{"compound": "gas-phase reaction Ag(OH) → Ag + OH", "method": "PBE0-D3(BJ)", "Ag-O bond length to the leaving ligand in the reactant [Å]": 2.013, "total Mayer-Wiberg bond order to the leaving ligand": 0.71, "relaxed force constant of the bond that breaks [N/m]": 216, "sum of Bader atomic charges over the leaving ligand in the reactant [e]": -0.56, "electronic dissociation energy with fragments kept at their geometries in the reactant [kJ/mol]": 222}